Calculated properties

Compound & Space group & Method & c-axis resistivity scaling figure of merit (ρ$_{0λ}$) [10⁻¹⁶ Ω m²] \\
\hline
SrCu$_2$Ge$_2$ & I4/mmm & DFT-r2SCAN & 10.29 \\